Computed values

Formula, System, Method, Remark, Bader charge on the reacting Si atom in the transition state [e], Bader charge on the reacting Mo atom in the transition state [e], Bader charge on the reacting C atom in the transition state [e]
"bare CoSi2(111), ending in a Si-Co-Si trilayer", "reaction Mo(CO)6 → Mo(CO)5* + CO*, 1.10 nm² cell", r2SCAN+rVV10, other bonds change too, 0.92, 1.38, -0.15